Calculated properties

compound & space group & case & theory & remark & result \\
\hline
Cs2AgCuO4 & Amm2 & - & DFT (LDA) & doubtful & directional harmonic mean hole mass ⟨1/m_h*⟩⁻¹ 2.104 m₀ \\
Cs2GeBr3Cl2I & #8 & - & DFT (r2SCAN) & - & directional harmonic mean hole mass ⟨1/m_h*⟩⁻¹ 0.940 m₀; Hill-averaged shear modulus G_H 6.17 GPa; Hill-averaged Young's modulus 15.60 GPa; energy of mixing ΔE_mix (reference states: Cs2GeCl5I and Cs2GeBr5I, both in space group I4mm) 3.215 meV per atom; Poisson's ratio (Voigt–Reuss–Hill average) 0.264; longitudinal acoustic velocity (polycrystalline average) 2.194 km s⁻¹ \\
Ag2InBSe4 & #82 & - & DFT (r2SCAN) & - & directional harmonic mean hole mass ⟨1/m_h*⟩⁻¹ 0.678 m₀ \\
ordered Hf0.5Zr0.5Se3 & #2 & - & r2SCAN+D3(BJ) & - & directional harmonic mean hole mass ⟨1/m_h*⟩⁻¹ 0.566 m₀; energy of mixing ΔE_mix (reference states: HfSe3 and ZrSe3, both in space group P21/m) -0.076 meV per atom \\
Ba6PtS5 & #12 & - & hybrid DFT (HSE06) & doubtful & directional harmonic mean hole mass ⟨1/m_h*⟩⁻¹ 1.443 m₀ \\
MgAg2SiTe3S & #8 & - & hybrid DFT (HSE06) & - & directional harmonic mean hole mass ⟨1/m_h*⟩⁻¹ 0.540 m₀ \\
Y6S3Te2Se4 & #1 & - & r2SCAN+rVV10 & - & directional harmonic mean hole mass ⟨1/m_h*⟩⁻¹ 0.989 m₀ \\
Sb2ScAlO6 & #160 & - & DFT (LDA) & doubtful & directional harmonic mean hole mass ⟨1/m_h*⟩⁻¹ 2.894 m₀ \\
WMoS3Se & #12 & sheet, 3 layers & DFT (LDA) & - & directional harmonic mean hole mass ⟨1/m_h*⟩⁻¹ 0.841 m₀ \\
MgCd3Zn2Te6 & #8 & - & DFT (PBEsol) & - & directional harmonic mean hole mass ⟨1/m_h*⟩⁻¹ 0.230 m₀ \\
K2CdSbH & P21/m & - & DFT (PBEsol) & doubtful & directional harmonic mean hole mass ⟨1/m_h*⟩⁻¹ 0.400 m₀ \\
SrSnS3 & #148 & - & MS0 & doubtful & directional harmonic mean hole mass ⟨1/m_h*⟩⁻¹ 1.300 m₀ \\
RbLi2YCl6 & #148 & - & rev-vdW-DF2 & doubtful & directional harmonic mean hole mass ⟨1/m_h*⟩⁻¹ 1.677 m₀ \\
scandium niobate & #88 & - & LAK & - & directional harmonic mean hole mass ⟨1/m_h*⟩⁻¹ 1.873 m₀ \\
Mg2AgInSe4 & I-42m & - & N12 & - & directional harmonic mean hole mass ⟨1/m_h*⟩⁻¹ 0.375 m₀; Hill-averaged shear modulus G_H 15.58 GPa; Hill-averaged Young's modulus 42.13 GPa; second-order elastic constant C11 60.83 GPa; second-order elastic constant C12 42.74 GPa; second-order elastic constant C13 41.08 GPa \\
BaAu2SiSe4 & #23 & - & DFT (r2SCAN) & - & directional harmonic mean hole mass ⟨1/m_h*⟩⁻¹ 0.466 m₀ \\
Fr3K2AgSb2 & R-3m & - & DFT (r2SCAN) & - & directional harmonic mean hole mass ⟨1/m_h*⟩⁻¹ 1.308 m₀; Hill-averaged shear modulus G_H 8.34 GPa; Hill-averaged Young's modulus 21.21 GPa; second-order elastic constant C11 29.21 GPa; second-order elastic constant C12 10.58 GPa; second-order elastic constant C13 5.62 GPa \\
Pb6STe5 & #164 & - & DFT (PBEsol) & - & directional harmonic mean hole mass ⟨1/m_h*⟩⁻¹ 0.110 m₀; Hill-averaged shear modulus G_H 27.41 GPa; Hill-averaged Young's modulus 68.80 GPa; second-order elastic constant C11 81.91 GPa; second-order elastic constant C12 22.69 GPa \\
Rh4P4Se3S & #146 & - & DFT (PBEsol) & - & directional harmonic mean hole mass ⟨1/m_h*⟩⁻¹ 0.375 m₀; median energy of optical excitations 3.140 eV; energy of mixing ΔE_mix (reference states: RhPSe and RhPS, both in space group P213) 10.28 meV per atom \\
Pt2TeSCl4 & #1 & - & GLLB-SC & - & directional harmonic mean hole mass ⟨1/m_h*⟩⁻¹ 1.185 m₀ \\
Ba8As4SeS & #216 & - & r2SCAN+D3(BJ) & - & directional harmonic mean hole mass ⟨1/m_h*⟩⁻¹ 1.667 m₀ \\
KLiMgO2 & #12 & - & DFT (r2SCAN) & doubtful & directional harmonic mean hole mass ⟨1/m_h*⟩⁻¹ 2.875 m₀ \\
Y3Sc2InN6 & #65 & - & vdW-DF-cx & - & directional harmonic mean hole mass ⟨1/m_h*⟩⁻¹ 0.332 m₀ \\
Na2HgF4 & #12 & - & vdW-DF3-opt2 & doubtful & directional harmonic mean hole mass ⟨1/m_h*⟩⁻¹ 2.917 m₀ \\